We ran HSE on Ga substituting for W in a sheet of WMoS4 (25% Ga) and found that its IP is 6.1 eV.
When monoclinic ScNbAlGaSb2 (Cm) is calculated with GGA-PBE (remark: doubtful: it includes the strain energy of another functional's geometry), the E_form is -0.3 eV atom⁻¹.
We ran r²SCAN on the (001) face of silicon (10.9 Å thick hydrogen-passivated film) and found that its conduction band minimum below the vacuum level is 3.8 eV.
We ran GGA-PBEsol on the (10-10) face of C14 ZrMn2 (P63/mmc) (4.2-Å-thick slab) and found that its D(E) averaged from about 0.2 eV below to about 0.2 eV above EF is 1.387 states/eV per atom, its spin polarisation in the vicinity of the Fermi level is -7.42 % and its maximum spin magnetic moment on a single atom is 3.145 μB.
We ran HSE06@PBE on a sheet of W2Se3S (Cm) (2 layers) and found that its calculated VBM–CBM gap is 1.7 eV.
When a neutral missing platinum atom in cubic PtZn2 (Fm-3m) (supercell of 24 atoms) is calculated with GGA-PBE, the D(E) averaged from about 0.4 eV below to about 0.4 eV above EF is 0.336 states/eV per atom.
When the (111) surface of Pd (Fm-3m) (13.4 Å film) is calculated with GGA-PBEsol, the surface energy per unit area is 1.6 J/m². When Pd (fcc, Fm-3m) is measured, the mean surface energy is 2.1 J/m².
We ran DFT-LDA on the (10-10) surface of Sc2VN3 (P-3m1) (5.2 Å film) and found that its surface energy per unit area is 2.8 J/m².
We ran vdW-DF-cx on a sheet of hexagonal boron nitride (P-6m2) (1 ML) and found that its cleavage energy Ecl is 0.4 J/m².
When a sheet of monoclinic Bi2Sb2S3Te3 (C2/m) (2-layer) is calculated with revTPSS, the hole conductivity effective mass (directional harmonic mean) is 0.568 m0.
We ran GGA-PBEsol on orthorhombic InAlN2 (Pna21) and found that its E_form is -0.8 eV atom⁻¹.
When the (11-20) face of alpha-lithium aluminate (R-3m) (4.2-Å-thick slab) is calculated with PBE0@PBE, the IP is 6.9 eV.
When Ba substituting for La in LaYScAlO6 (R3) (1 in 4) is calculated with GGA-PBE, the lattice parameter along the a axis is 5.581 Å, the lattice parameter c is 13.54 Å, the mean distance between the dopant and its 3 nearest neighbours is 2.540 Å and the per-atom volume change ΔV/V0 is 1.092 %.
We ran GGA-PBE on a gold-on-platinum substitution in triclinic Ir7Pt (P-1) (1-in-4 replacement) and found that its substitution energy E_sub is 1.1 eV.
We ran MEAM (force field) on the (110) surface of CoCu2 (I4/mmm) (5.2 Å film) and found that its surface energy per unit area is 1.6 J/m².
We ran GGA-PBEsol on GaNbSi2 (P21) and found that its lattice parameter along the a axis is 4.745 Å, its lattice constant b is 5.082 Å, its lattice parameter c is 5.013 Å, its ρ is 6.044 g/cm^3, its average nearest-neighbor distance is 2.561 Å and its ∠(a, c) of the conventional cell is 95.96 degrees.
We ran GGA-PBEsol on tetragonal CuAgCl2 (P-4m2) and found that its average volume per atom is 22 Å^3/atom.
When orthorhombic platinum digermanide (Pnnm) is calculated with SevenNet-l3i5 (machine-learned potential), the E_form is -0.4 eV atom⁻¹.
When the (10-10) face of trigonal Al5GaN6 (P31m) (14.1-Å-thick slab) is calculated with DFT-LDA (remark: doubtful: it includes the strain energy of another functional's geometry), the surface energy per unit area is 2.6 J/m².
We ran PET-OMat-S+D3(BJ) (machine-learned potential) on Al substituting for Zn (site 2 of 4) in MgZn2O3 (Cm) (1 in 12) and found that its substitution energy E_sub is -2.9 eV.
When Ta3Nb4VC5N3 (Cm) is calculated with r²SCAN, the average distance from N to its 6 nearest neighbors is 2.234 Å and the average distance from C to its 6 nearest neighbors is 2.237 Å.
We ran DFT-LDA on spinel manganese orthotitanate (Fd-3m) (remark: not the ground state; doubtful: it includes the strain energy of another functional's geometry) and found that its E_form is -2.3 eV atom⁻¹. Experiment gives Mn2TiO4 (phase not stated) a formation enthalpy of -1753.1 kJ/mol (298 K).
When defect chalcopyrite cadmium gallium telluride is calculated with HSE06@PBE, the calculated largest energy gap near the Fermi level is 1.935 eV and the calculated E_LUMO − E_HOMO is 1.935 eV.
We ran GGA-PBEsol on the (010) surface of beta-Ag2Te (P21/c) (8.8 Å film) and found that its average nearest-neighbor distance is 2.724 Å, its vertical distance between the film's topmost and bottommost nuclei is 7.930 Å and its closest atom–atom distance is 2.691 Å.